Calculated properties

Crystal & Space group & Theory & Birefringence δ & RI & experiment \\
\hline
ZnAl$_3$GeN$_5$ & P1, No. 1 & r²SCAN, of the electrons alone, at long wavelengths & 0.007 & 2.177 & - \\
SrTa$_2$O$_6$ & P-31m, No. 162 & HSE06, of the electrons alone, at long wavelengths & 0.267 & 1.884 & - \\
LiBiS2 & Pnma & r²SCAN, of the electrons alone, at long wavelengths & 0.565 & 2.589 & - \\
Ba$_2$SiO$_4$ & I-43d, No. 220 & r²SCAN0, of the electrons alone, at long wavelengths & 0.000 & 1.764 & Ba2SiO4 (Pnma): refractive index = 1.81 (at 589 nm, least principal value) \\
LuCdF$_5$ & P2$_1$/c, No. 14 & PBE0, of the electrons alone, at long wavelengths & 0.026 & 1.563 & - \\
ZnAuSCl & Pmc2$_1$, No. 26 & HSEsol, of the electrons alone, at long wavelengths & 0.187 & 2.043 & - \\
Mg4Ta2WO12 & R-3 & r²SCAN, of the electrons alone, at long wavelengths & 0.079 & 2.109 & - \\
Na$_3$AgAu$_2$Se$_3$ & C2/m, No. 12 & r²SCANh, of the electrons alone, at long wavelengths & 0.532 & 2.166 & - \\
TiSn$_7$O$_{16}$ & Immm, No. 71 & r²SCANh, of the electrons alone, at long wavelengths & 0.123 & 2.032 & - \\
HBO$_2$ & Pna2$_1$, No. 33 & r²SCAN, of the electrons alone, at long wavelengths & 0.029 & 1.658 & HBO2 (metaborite, cubic): refractive index = 1.616 (at 589 nm, isotropic) \\
CeHf$_3$O$_8$ & P-1, No. 2 & HSE06, of the electrons alone, at long wavelengths & 0.060 & 2.130 & - \\
NaNbO3 & Cmc21 & r²SCANh, of the electrons alone, at long wavelengths & 0.568 & 2.053 & - \\
YAu$_8$Sc$_7$S$_{16}$ & Pm, No. 6 & r²SCANh, of the electrons alone, at long wavelengths & 0.374 & 2.763 & - \\
SrMgCd2O4 & Pmn21 & r²SCAN, of the electrons alone, at long wavelengths & 0.049 & 1.959 & - \\
ferroelectric LiNbO$_3$ & R3c, No. 161 & HSE06, of the electrons alone, at long wavelengths & 0.066 & 2.126 & size of the birefringence = 0.09 (single crystal, at 589 nm), refractive index = 2.2 (average index) \\
Li$_2$AgAuS$_2$ & C2/m, No. 12 & r²SCANh, of the electrons alone, at long wavelengths & 0.568 & 2.327 & - \\